DFT results

When orthorhombic AgAlSTe (space group I2_12_12_1, orthorhombic) is calculated with LAK, the calculated electronic band gap is 1.70 eV.

When orthorhombic MgRuIn (space group Pmmm, orthorhombic) is calculated with DFT-r2SCAN, the E_f is -0.09 eV per atom.

When monoclinic SnPbGe7Si (space group Cm, monoclinic) is calculated with AM05, the cell volume per atom is 25.8 Å³/atom.

When rhombohedral YVN2 (space group R-3m, rhombohedral) (at the lattice parameters of YTaN2) is calculated with DFT-r2SCAN, the density of electronic states g(E) within roughly 0.2 eV on either side of the Fermi level is 0.573 states/eV per atom, the average Fermi velocity is 2.567 10⁵ m/s, the Drude ħω_p (rms average over x, y and z) is 3.096 eV, the in-plane Drude plasma frequency is 3.353 eV, the ω_p ∥ c is 2.502 eV and the direction-averaged resistivity scaling figure of merit (ρ_0λ) is 14.96 10⁻¹⁶ Ω m².

When rhombohedral H6O2ICl (space group R3m, rhombohedral) (under biaxial strain of -1% in the (0001) plane) is calculated with HSE06+D3, the length of lattice vector a is 4.907 Å, the density ρ is 2.308 g/cm³, the nearest-neighbor distance averaged over all atoms is 1.231 Å, the shortest I–X distance (X in the first shell) is 2.264 Å, the first-shell I bond distance (max.) is 2.264 Å and the out-of-plane strain ε_⊥ for the (0001) orientation is 1.675 %.

We ran sX-LDA on cubic ScRhZn4 (space group F-43m, cubic) (ε = +2.4% along [001], all other strain components zero) and found that its calculated electronic band gap is 0.15 eV.

We ran DFT-r2SCAN on tetragonal CaMg2H6 (space group P4/mmm, tetragonal) (under biaxial strain of +1.6% in the (110) plane) and found that its length of lattice vector a is 3.698 Å, its lattice parameter c is 7.912 Å, its density ρ is 1.454 g/cm³, its nearest-neighbor distance averaged over all atoms is 1.972 Å, its shortest H–X distance (X in the first shell) is 1.830 Å and its first-shell H bond distance (max.) is 2.125 Å.

We ran DFT-HSE06 on Sc2SbSe (space group P4/mmm) and found that its elastic Debye temperature θ_D is 354.5 K.

When Sr2AgMg (space group Amm2) is calculated with DFT-PBEsol, the density of electronic states g(E) within roughly 0.2 eV on either side of the Fermi level is 0.728 states/eV per atom, the average Fermi velocity is 4.272 10⁵ m/s, the G_H is 9.81 GPa, the modulus of elasticity (Hill average) is 25.92 GPa, the Drude ħω_p (rms average over x, y and z) is 3.721 eV and the direction-averaged resistivity scaling figure of merit (ρ_0λ) is 19.88 10⁻¹⁶ Ω m².

When tetragonal CuAl5 (space group P4/mmm, tetragonal) is calculated with DFT-PBEsol, the Drude ħω_p (rms average over x, y and z) is 9.976 eV, the in-plane Drude plasma frequency is 10.36 eV, the ω_p ∥ c is 9.151 eV, the direction-averaged resistivity scaling figure of merit (ρ_0λ) is 6.388 10⁻¹⁶ Ω m², the in-plane ρλ product is 6.043 10⁻¹⁶ Ω m² and the ρλ figure of merit for c-axis transport is 7.213 10⁻¹⁶ Ω m².

When orthorhombic NiAg3 (space group Pmmm, orthorhombic) is calculated with MACE-MPA-0 (machine-learned potential) (remark: doubtful: it relaxed to a cell whose proportions differ from the given one's by over 8%), the E_f is 0.18 eV per atom.

When tetragonal SrAl2Te4 (space group P4/nbm, tetragonal) (under biaxial strain of -2% in the (110) plane) is calculated with DFT-PBEsol (remark: doubtful), the ε_∞ (isotropic average) is 8.168 and the long-wavelength index of refraction (isotropic average) is 2.858.